Computed values

Crystal	Case	Theory	Remark	Parent-crystal ΔE vs. bulk monoclinic (P21/c) [meV per cation]
antipolar o-HfO2 (201) film (Pbca, freestanding, 3 cation layers thick)	indexed with a = 10.0 Å, b = 5.2 Å, c = 5.0 Å, no adsorbates	HSE06 on r2SCAN+rVV10 geometries	not checked against measurements	57.8